Calculated properties

[rev-vdW-DF2] CH₃CH(CH₂)CH₃ adsorbate on Al-terminated γ-TiAl (110): shortest C–Al bond length between adsorbate and surface = 2.02 Å, d_C–C of the adsorbed species = 1.53 Å